DFT results

1. Cu (Fm-3m), foreign Mn atom on the (111) crystal face, top-layer Mn_Cu substitution at the foot of the A step, unreconstructed (557) vicinal with 12.4 Å wide terraces, 1 Mn per 7.6 Å of step: RPBE on rescaled PBEsol geometries Mn magnetic moment 3.9 μB